r2SCAN+rVV10 shifted to the HSE06 gap gives PuNpLi2Br8 (P-1) a calculated blueshift of the absorption onset from the bandgap of 0.07 eV, a photon energy hν at the 10 per micron onset of direct absorption of 2.92 eV, a direct optical absorption coefficient α at λ = 589 nm of 0.00 per μm and a maximum theoretical PV efficiency for a 0.5-micrometer-thick absorber (direct absorption only) of 6.6 %.

DFT (r2SCAN) gives SnPt2Y (P21/m) a reflectance at a wavelength of 450 nm of 51 %, a reflectance at a wavelength of 550 nm of 55 %, a reflectance at a wavelength of 633 nm of 55 % and a reflectance at a wavelength of 650 nm of 55 %.

DFT (r2SCAN) gives PuInCuS3 (Cmcm) a shortest Cu–S bond length of 2.29 Å, a shortest Pu–S bond length of 2.70 Å and a shortest In–S bond length of 3.21 Å.

DFT (r2SCAN) predicts that Pd6Ni2V (C2/m) has a density of states at the Fermi energy of 0.93 per eV per atom.

DFT (r2SCAN) predicts that YPtGe2 (Immm) has an average Bader charge of Y of 1.75 e, an average Bader charge of Pt of -1.39 e and an average Bader charge of Ge of -0.18 e.

r2SCAN+rVV10 gives C10H10N2O7S2Zn2 (C2/c) a Zn quadrupolar coupling constant CQ (absolute value) of 8.39 MHz, a highest ν_NQR(Zn) of 2.40 MHz, a sulfur electric field gradient (Vzz) of -21.3 ×10²¹ V/m², an asymmetry parameter η of the S EFG tensor of 0.03, a S quadrupolar coupling constant CQ (absolute value) of 35.7 MHz and a highest ν_NQR(S) of 17.9 MHz.

DFT (r2SCAN) predicts that InBi2S4 (Pbam) has a bismuth 6s occupation number per atom of 1.9, an occupied Bi 6s band center relative to the Fermi level of -11.49 eV, a bismuth 6p occupation number per atom of 2.3, an indium 5s occupation number per atom of 1.0, an occupied In 5s band center relative to the Fermi level of -7.36 eV and an indium 5p occupation number per atom of 1.6.

r2SCAN+rVV10 gives HfSr4P4 (P-43n) a bulk modulus B0 of 50 GPa.

DFT (r2SCAN) gives MgCN2 (Pnma) a C44 of 38.3 GPa, a C55 of 73.3 GPa and a C66 of 45.3 GPa.

DFT (r2SCAN) predicts that SrHf4S8 (R-3m) has a resistivity–mean free path product along the worst axis of 249 ×10⁻¹⁶ Ω m².

DFT (r2SCAN) gives ZnPtY (Cmcm) a calculated band gap Eg of 0.00 eV.

DFT (r2SCAN) gives Al3FeY10 (P63/mmc) a Fermi-level DOS projected onto Y 4d orbitals (per eV per Y atom) of 0.75, a Fermi-level DOS projected onto Fe 3d orbitals (per eV per Fe atom) of 0.46 and a Fermi-level DOS projected onto Al 3p orbitals (per eV per Al atom) of 0.36.

DFT (r2SCAN) gives CrVS3 (P21/m) a C11 of 117 GPa, a C12 of 38.5 GPa, a C13 of 38.6 GPa, a C22 of 168 GPa, a C23 of 44.5 GPa and a C33 of 121 GPa.

DFT (r2SCAN) predicts that ZrO2 (P4/n) has an electron effective mass in the ab plane of 1.8 m_0 and a conduction-band effective mass along c of 0.93 m_0.

r2SCAN+U gives Ni3Li3IO8 (R-3m) an average Bader charge of Li of 0.91 e, an average Bader charge of Ni of 1.30 e, an average Bader charge of I of 3.57 e and an average Bader charge of O of -1.27 e.

DFT (r2SCAN) predicts that ScGe2 (Cmcm) has an average Bader charge of Sc of 1.51 e and an average Bader charge of Ge of -0.75 e.

r2SCAN+rVV10 gives Ba2Sb3 (P21/c) an avg. Bader vol. (Ba) of 29.7 Å³ and an avg. Bader vol. (Sb) of 42.6 Å³.

DFT (r2SCAN) predicts that GdLiSe2 (I41/amd) has a net spin moment of 0.00 μB/atom.

DFT (r2SCAN) gives NiPrC2 (Amm2) a bulk modulus B0 of 150 GPa.

DFT (r2SCAN) gives BaZn2Ga3 (P6/mmm) a Zn quadrupolar coupling constant CQ (absolute value) of 10.9 MHz, a highest ν_NQR(Zn) of 3.28 MHz, a gallium electric field gradient (Vzz) of 2.66 ×10²¹ V/m², an asymmetry parameter η of the Ga EFG tensor of 0.91, a Ga quadrupolar coupling constant CQ (absolute value) of 11.0 MHz and a highest ν_NQR(Ga) of 6.21 MHz.

DFT (r2SCAN) gives AgCuSr2 (Amm2) an unscreened plasma energy of the conduction electrons of 4.38 eV, a minimum unscreened plasma energy over polarizations of 3.58 eV, a first (lowest) plasmon energy of 5.01 eV, a plasmonic quality factor −ε1/ε2 at 633 nm of 0.84, an absorptance averaged over the solar spectrum in the opaque limit of 36 % and a T_vis of a 10 nm film of 45 %.

hybrid DFT (HSE06) gives C12H12N4O8P2Zn2 (P21/c) a calculated smallest direct band-gap energy Eg,dir of 4.63 eV and a calculated band gap in the presence of spin-orbit coupling of 4.63 eV.

DFT (r2SCAN) predicts that Y3Co2B2N3 (I4/mmm) has a mean atomic volume of 11.9 A^3/atom.

DFT (r2SCAN) gives InRh8 (I4/mmm) a Fermi-level DOS projected onto Rh 4d orbitals (per eV per Rh atom) of 1.47, a Fermi-level DOS projected onto In 5s orbitals (per eV per In atom) of 0.025 and a Fermi-level DOS projected onto In 5p orbitals (per eV per In atom) of 0.14.

DFT (r2SCAN) predicts that La2NiAg3 (Pmm2) has a lanthanum 5d occupation number per atom of 2.3, an occupied La 5d band center relative to the Fermi level of -2.09 eV, a lanthanum 4f occupation number per atom of 0.2, an occupied La 4f band center relative to the Fermi level of -1.80 eV, a nickel 3d occupation number per atom of 8.9 and an occupied Ni 3d band center relative to the Fermi level of -1.42 eV.

DFT (r2SCAN) predicts that CuMg3Ca (Cmmm) has a Drude plasma energy ħΩ_p of 5.25 eV, a root-mean-square Fermi velocity of 7.32 ×10⁵ m/s, a ρ0λ product of 13.9 ×10⁻¹⁶ Ω m², a minimum plasma energy ħω_p of 4.19 eV, a ħω_p (max) of 5.87 eV and a resistivity scaling figure of merit ρλ for the best axis of 11.8 ×10⁻¹⁶ Ω m².

DFT (r2SCAN) gives Pt2La4O (I4/mmm) a reflectance at a wavelength of 450 nm of 31 %, a reflectance at a wavelength of 550 nm of 50 %, a reflectance at a wavelength of 633 nm of 48 % and a reflectance at a wavelength of 650 nm of 47 %.

r2SCAN+rVV10 shifted to the HSE06 gap gives Rb2SiSe4 (C2/m) a b-axis refractive index at 589 nm of 2.11, a n(589 nm) at 11° from c of 2.12 and a RI at 589 nm (vibration direction 21° from a) of 2.59.

DFT (r2SCAN) gives TlLaCr2O8 (P4/nnc) a lanthanum 4f occupation number per atom of 0.2, a centroid of the occupied La 4f PDOS (E_VBM = 0) of -1.91 eV, a chromium 3d occupation number per atom of 3.9, a centroid of the occupied Cr 3d PDOS (E_VBM = 0) of -3.66 eV, an oxygen 2p occupation number per atom of 4.6 and a centroid of the occupied O 2p PDOS (E_VBM = 0) of -2.05 eV.

DFT (r2SCAN) predicts that HfTi2Ni4As4 (Pm) has a mean atomic volume of 14.9 A^3/atom.

DFT (r2SCAN) predicts that In8RhHo2 (P4/mmm) has a CIE 1976 lightness of 84, a color coordinate a* of -2, a b* of 1 and a C* (CIELAB color) of 2.

DFT (r2SCAN) gives Be2CdK2S4 (C2/m) an electron effective mass of 1.50 m_0.